monoclinic Pb3AgBa3(2 0 -1) (C2/m); r²SCAN; surface energy: 0.35 J/m²
CoZn3Ga (R-3m), (11-20) surface, no spin; r²SCAN; surface energy: 1.45 J/m²